Computed values

| formula | system | theory | remark | result |
|---|---|---|---|---|
| PtZn/α-Ga2O3(0001) contact | - | r2SCAN with HSE06 band edges | this method failed its lab check | Schottky barrier to the conduction band 1.24 eV; Schottky barrier to the valence band 3.39 eV |
| boron nitride (110) [F-43m]/AlInP2(100) [P-4m2] [zincblende (110)] | - | r2SCAN+rVV10 | - | work of separation 0.27 J/m2; shortest interfacial contact distance 3.07 Å; interface dipole potential -0.14 eV |
| P-4m2 Si3Ge(110) [diamond structure (100)] on I-42d ZnSiAs2(100), fit 2 | - | r2SCAN+rVV10 with HSE06 band edges | not checked against measurements | valence band offset Ev(film) − Ev(substrate) -0.06 eV; conduction band offset Ec(film) − Ec(substrate) -0.93 eV |
| largely disordered La3Pt on amorphous ZrO2 | - | r2SCAN with HSE06 band edges | a learned potential made the glass; doubtful | Schottky barrier to the valence band 4.348 eV |
| scandium trialuminide (110) [Pm-3m]/Cu6Sn5(100) [C2/c] | - | r2SCAN+rVV10 | - | work of separation 2.18 J/m2; shortest interfacial contact distance 2.57 Å; V_CPD -0.99 eV |
| gallium nitride covered by a-Ga0.9Er0.1O1.09N0.27 | - | r2SCAN with hybrid band edges | a learned potential made the glass; this method failed a lab check: barrier for electrons; 4f levels left out | conduction band offset Ec(insulator) − Ec(semiconductor) 0.286 eV |
| R-3m NaErS2(10-14) on I-4 Cu2ZnSnSe4(001) | - | r2SCAN+rVV10 | - | work of separation 0.86 J/m2; shortest interfacial contact distance 2.29 Å; interface dipole potential -0.83 eV |
| P63/mmc Ti2GaN(0001) on P63mc CdS(10-10) | - | r2SCAN+rVV10 with HSE06 band edges | this method failed a lab check: a barrier's change between two metals on one substrate | Schottky barrier to the conduction band 0.44 eV; Schottky barrier to the valence band 1.75 eV |
| Pt5Se4(001) [P21/c]/barium titanate (010) [Amm2] | - | r2SCAN+rVV10 | this method failed a lab check: work of separation | work of separation 0.62 J/m2 |
| lead iodide (0001) [P63mc] [4H polytype]/aluminum arsenide (110) [F-43m] junction | - | r2SCAN+rVV10 with HSE06 band edges | - | valence band offset Ev(film) − Ev(substrate) -0.92 eV |
| Hg0.3125Zn0.6875S0.375Te0.625/MgSSe (Se content 56.25%) heterojunction, pseudomorphic on InP(001) | - | HSE06 + SOC | - | conduction band offset Ec(second layer) − Ec(first layer) 0.928 eV; valence band offset Ev(first layer) − Ev(second layer) 1.804 eV; theoretical bandgap of the first layer 0.997 eV; theoretical bandgap of the second layer 3.729 eV |
| Mn2Au(001) [I4/mmm]/magnesium tantalate (100) [P42/mnm] | - | r2SCAN+rVV10 | this method failed a lab check: work of separation | work of separation 1.04 J/m2 |
| indium phosphide/ZnMgSe (Zn content 37.5%) heterojunction, pseudomorphic on InP(110) | - | HSE06 + SOC | - | valence band offset Ev(first layer) − Ev(second layer) 0.982 eV; theoretical bandgap of the first layer 1.384 eV; theoretical bandgap of the second layer 2.878 eV |
| 6H silicon carbide (0001)B/zirconia(101) [P42/nmc] junction | - | r2SCAN+rVV10 with HSE06 band edges | - | valence band offset Ev(film) − Ev(substrate) 2.55 eV; conduction band offset Ec(film) − Ec(substrate) -0.23 eV |
| Mo_Co at the 7-fold CoSi2(001)/Si(001) interface | 0.84×10¹⁴ cm⁻² | r2SCAN | another sort of site lies lower; the contact is strongly strained; an idealized interface; this method failed its lab check | segregation energy E_seg from the CoSi2 interior -0.58 eV |
| R-3m Ti8C5(0001) on R3m MoS2(0001) | - | r2SCAN+rVV10 with HSE06 band edges | this method failed a lab check: a barrier's change between two metals on one substrate | Schottky barrier to the conduction band 0.53 eV; Schottky barrier to the valence band 0.88 eV |
| Nb2CS2 contact to 1L α-In2Se3 (tetrahedral indium down) | - | r2SCAN+rVV10 | - | unrelaxed work of adhesion 0.263 J/m2; interfacial separation d_int 3.327 Å; WF of the contact 5.903 eV; VL shift on addition of the two-dimensional layer 0.743 eV |
| ScAlN2(010) [Pmc21] [wurtzite (10-10)]/potassium peroxide (110) [Cmce] | - | r2SCAN+rVV10 | - | work of separation 1.78 J/m2; shortest interfacial contact distance 2.25 Å; interface dipole potential 2.60 eV |
| manganese titanate (0001) [R-3]/zinc metasilicate (100) [C2/c] | - | r2SCAN+rVV10 | - | shortest interfacial contact distance 2.02 Å |
| Gd3Si5/silicon(110) contact, with segregated F | - | r2SCAN | - | interfacial energy -0.48 J/m2 |
| hafnium monosilicide (001) [Pnma]/AlInAs2(100) [P-4m2] [zincblende (110)] | - | r2SCAN+rVV10 | this method failed a lab check: work of separation | work of separation 1.48 J/m2 |
| gallium nitride covered by a-Ga0.6Ca0.4O1.11N0.12 | - | r2SCAN | a learned potential made the glass | dielectric film density 4.041 g cm⁻³; ion-clamped dielectric constant of the insulator 3.383 |
| InAlAs (In content 18.75%)/SiGe (Ge content 90.625%) heterojunction, pseudomorphic on Ge(110) | - | HSE06 + SOC | this method failed a lab check: barrier for electrons | conduction band offset Ec(second layer) − Ec(first layer) -0.093 eV |
| Sc in place of Ni at the interface of NiSi(100) on Si(111) | 1.3×10¹⁴ per cm² | HSE06 | another sort of site lies lower; the contact is strongly strained; an idealized interface; the same calculation in r2SCAN failed its lab check | energy for Si-site substitution in the second NiSi atomic layer with respect to the main interfacial site -0.77 eV; relative energy for Ni-site substitution in the fourth NiSi atomic layer (main interface site = 0) 0.00 eV; substitutional impurity energy on the nickel site in the bulk region of NiSi, referenced to the principal interface site 1.28 eV |